Calculated properties

compound, system, functional, remark, result
organosilicate glass (SiCOH) with 25% of the bridging O atoms replaced by CH₂ (Si₃₂C₁₆O₄₈H₃₂ supercell), "reaction Si-O + H2S → Si-SH + H-O of one molecule with one Si-O bond, at one 1.63 Å bond picked as typical, with the attacked Si bonded to 4 O, and the leaving O to 2 Si at an angle of 144° to the bond", r2SCAN on r2SCAN+rVV10 geometries, "barely checked against measurements; the glass is a bond-switching model; probably about 0.2 eV too low, to judge by coupled cluster on molecules", transition-state energy relative to the gas-phase molecule and pristine glass 2.53 eV; activation energy relative to the molecule's lowest-energy state next to the bond 2.77 eV
Mo(110) with a (2×1) half-layer of O in threefold hollows, "band of the in-plane vibration of H bonded to three Mo (the lower in wavenumber of 2 such; one mode per cell) at the reacting site after the step N2H4 → NHNH2* + H* (N2H4 dissociates at a bond to H), 1.1 nm² cell", rev-vdW-DF2, such values missed their lab check in r2SCAN+rVV10; the product may have lower forms, ω_harm 474 cm^-1
"thermal ALD of TiSi on Si-terminated TiSi(210) (axes b < c < a) from Ti(N(CH3)2)4, then SiH3N(CH3)2", "doses: 10 Pa for 2 s then 100 Pa for 10 s, with 5 s purges", a mean-field microkinetic model on optB88-vdW//rev-vdW-DF2 (worse than guessing on published processes), "this model missed its lab check; growth from the precursor alone may be false; the model has no sink for the precursor's carbon, so any that stays limits growth; saturation is unsure, as dense layers rebuild the surface; no growth of TiSi, with solid C favoured; that may be false, as this functional puts deposition too far uphill; not yet steady", net areal density of Si atoms added per cycle at 200 °C 0.19 atoms/nm²; net areal density of Ti atoms added per cycle at 200 °C 0.093 atoms/nm²
interstitial H in amorphous InGaZnO4 of low density (4.75 g/cm³), 168-atom sample no. 2, HSE06 + transition-state theory with r2SCAN prefactors, "a learned potential made the glass; the activation energy is too high, to judge by measurements", "lg(D0 / cm² s⁻¹), charge state +1, Arrhenius fit over 100–400 °C -1.5"